r²SCAN run on YZrCo2 (Amm2) finished: energy of formation = -0.1 eV/atom
r²SCAN run on Ge2In3PtSr3 (P-62m) finished: absorption of a small sphere in water (400 to 700 nm) = 16 μm²/μm³, absorption of a small sphere in water (700 to 1350 nm) = 3.8 μm²/μm³
r²SCAN+rVV10 run on Cl6CsLiNp (P-31c) finished: electron mass (in the ab plane) = 44 m_e
r²SCAN run on Ca3Ga8 (Immm) finished: permittivity at 633 nm (ε1) = 4.6, permittivity at 633 nm (ε2) = 28
r²SCAN run on LiNb4O6 (Pmmm) finished: absorption of a small sphere in water (400 to 700 nm) = 18 μm²/μm³, absorption of a small sphere in water (700 to 1350 nm) = 6.7 μm²/μm³
r²SCAN shifted to the HSE06 gap run on MnS3ScTl (Cmcm) finished: refractive index at long wavelengths = 2.60, electronic permittivity = 6.75, refractive index at 589 nm = 2.84, birefringence at long wavelengths = 0.113, birefringence at 589 nm = 0.193, onset of direct absorption at 1 per μm = 2.69 eV
r²SCAN+rVV10 run on BrCsHg2 (P2_1/m) finished: distance to the next valence band = 0.30 eV
r²SCAN+rVV10 run on C13H14N6O2 (P-1) finished: mean Bader charge (C) = 0.43 e, mean Bader charge (H) = 0.10 e, mean Bader charge (O) = -1.19 e, mean Bader charge (N) = -0.75 e
r²SCAN + SOC run on AuPS4 (P-1) finished: valence spin splitting = 0.00 meV, valence spin splitting coefficient α = 0.00 eV Å, conduction spin splitting = 0.00 meV, conduction spin splitting coefficient α = 0.00 eV Å
r²SCAN run on CoGe2Yb (Cmcm) finished: mean Bader charge (Yb) = 1.46 e, mean Bader charge (Co) = -0.50 e, mean Bader charge (Ge) = -0.48 e
r²SCAN run on Cu2Ge2Sr (P4/nmm) finished: absorption of a small sphere in water (400 to 700 nm) = 29 μm²/μm³, absorption of a small sphere in water (700 to 1350 nm) = 4.8 μm²/μm³
r²SCAN run on ordered Mg0.125Cd0.875O (P3m1) finished: hole mass (in the ab plane) = 1.6 m_e, hole mass (along c) = 3.5 m_e